When a Ga atom (bonded to 4 O; 3.16 Å from the defect) at an O vacancy holding one H (charge +1; as H on metal; the missing O was bonded to 1 In, 1 Ga and 1 Zn; nearest metals Ga at 2.0 Å, Zn at 2.0 Å, In at 2.2 Å, In at 3.2 Å and In at 3.3 Å) in amorphous InGaZnO_x (In/Ga/Zn molar ratio 4/2/3) is calculated with LAK on r²SCAN geometries (remark: such values missed their lab check; a learned potential made the glass; includes a lasting rearrangement of the glass), the C_Q (e²qQ/h) of ⁷¹Ga is -6.2 MHz.
We ran RPBE on rescaled r²SCAN geometries on a neutral O vacancy in RuO2 (P42/mnm) (removed O referred to the pure element) (remark: not checked against measurements; run without spin, though r2SCAN would give the crystal moments) and found that its ΔEf is 3.19 eV.
We ran r²SCAN+rVV10//rev-vdW-DF2 on the reaction HCOO* → CO2* + H* on Mo(111) (remark: the same calculation in rev-vdW-DF2 missed its lab check; the path may rise further; only an estimate, as no saddle converged) and found that its forward barrier Ea,fwd, referenced to the adsorbed reactant is 0.49 eV.
We ran TASK on near-interface H interstitial in the o-Hf0.5Zr0.5O2(100)/a-SiO2 stack (0.9 Å inside a-SiO2 from interface 1, coordinated by 1 O (q = +1) or 1 Si (q = -1)) (remark: one site in one model; a metastable level in HSE06; the H stays a proton, with its electrons on the stack's own atoms; the same calculation in HSE06 missed its lab check) and found that its Fermi energy, from the orthorhombic Hf0.5Zr0.5O2 VBM, at which charge states +1 and 0 are equally stable is 5.18 eV and its Fermi energy, from the orthorhombic Hf0.5Zr0.5O2 VBM, at which charge states 0 and -1 are equally stable is 1.55 eV.
We ran r²SCAN on Si-substituted Pbca HfO2 (antipolar orthorhombic), Si/(all cations) = 6.25% (in-plane cell vectors of the polar phase's (111) plane scaled by -2% biaxial strain, own orientation of lowest energy, one special quasi-random Hf30Si2O64 cell) (remark: not checked against measurements) and found that its energy above the polar Pca2_1 film is 6.8 meV per formula unit.
We ran r²SCAN+rVV10 on monoclinic HfO2 (P21/c) with uncompensated O vacancies on 3.12% of O sites (σ = 0, Hf32O62 supercell) (remark: not checked against measurements) and found that its theoretical E_gap (counting any defect levels) is 1.39 eV.
We ran LDA on r²SCAN+rVV10 geometries on the 180° domain wall on the (21-30) plane in wurtzite Ga0.935Sc0.065N (IDB* with kinks 2.5 u.c. apart, migration step = shift of the existing kinks, one random sample, N = 216 sites) (remark: not checked against measurements) and found that its domain wall energy is 339 mJ/m².
When the aqueous Ge–Si oxidation reaction between Cl2 and the GeH2(SiH3)–SiH3 molecular cluster model of SiGe (one-step oxidation, [etchant] = 1 M, 3 extra explicit H2O) is calculated with LC-ωPBE-D3(BJ)/SMD//B3LYP-D4 (remark: this method missed its lab check), the G_rel of the reactant complex (RC) at 25 °C, with the infinitely separated reactants set to zero is 27.2 kJ mol⁻¹, the Gibbs energy of activation Δ‡G at 25 °C referenced to the separated reactants (Ge–Cl and Si–Cl bond making, Ge–Si and Cl–Cl bond breaking) is 119.3 kJ mol⁻¹ and the product-complex free energy at 25 °C, referenced to the free reactants is -328.7 kJ mol⁻¹.
When a Si atom (bonded to 3 Si at 2.35 to 2.39 Å; 0.0 Å from the defect's centre; 0.9 Å into the Si from the interface) at a Si dangling bond (backed by three Si, a centre of the Pb family) (charge -1; 0.9 Å into the Si from the interface) in a stack of SiO2 on Si(001) (model 2) is calculated with PBEsol ΔSCF on HSE06 geometries (remark: atoms' shifts narrowly missed their lab check; one small model of the interface; the frozen core made Si's shifts 12% too large in test molecules), the Si 2p chemical shift relative to the same atom in the absence of the defect is -1.35 eV, the initial-state Si 2p binding energy shift relative to the same atom in the defect-free structure is -1.01 eV and the final-state term of ΔEB(Si 2p) relative to the same atom in the defect-free model is -0.34 eV.
When tin triphosphide (SnP3) (R-3m, No. 166) (after r2SCAN structural relaxation) is calculated with r²SCAN+SOC + Boltzmann transport with a constant mean free path (remark: not checked against measurements), the transverse Lorentz-force magnetoresistance Δρ/ρ (mean over three axes, B × MFP = 100 T nm) is 0.51 %, the transverse Lorentz-force magnetoresistance Δρ/ρ (mean over three axes, B × MFP = 1000 T nm) is 21 %, the orbital Δρ/ρ (B ∥ I, three-axis average, Bℓ = 100 T nm) is 0.30 % and the orbital Δρ/ρ (B ∥ I, three-axis average, Bℓ = 1000 T nm) is 15 %.
We ran RPBE-D3//r²SCAN+rVV10 on WF6/β-Ga2O3(010) (clean surface) (coverage 0.73 per nm², reacted: split into WF5 (on Ga and O) and F (on Ga), 1 W-F bond opened) (remark: not checked against measurements; the surface is metastable, as it has a lower form; other products may be lower) and found that its energy change on reactive adsorption of the gas-phase molecule (negative if exothermic) is -2.46 eV.
When AlH2I* on Al/Co-terminated CoAl(110) is calculated with rev-vdW-DF2 (remark: some starts fell apart, so it may be short-lived), the minimum bond length from adsorbed-species aluminum to surface cobalt is 2.32 angstrom, the shortest adsorbate-surface Al-Al bond length is 2.79 angstrom, the minimum bond length from adsorbed-species hydrogen to surface cobalt is 1.53 angstrom, the d_max(Al-H) within the adsorbate is 2.03 angstrom and the d_Al–I of the adsorbed species is 2.47 angstrom.